| Crystal | Symmetry | Method | Density [g cm⁻³] | Mean nearest-neighbour distance [Å] | Lattice constant a [Å] | Average nearest-neighbor distance around Tl (CN = 12) [Å] | lab value |
|---|---|---|---|---|---|---|---|
| Ti3TlN | Pm-3m | r²SCAN | 8.140 | 2.271 | 4.195 | 2.967 | a = 4.191 Å (perovskite) |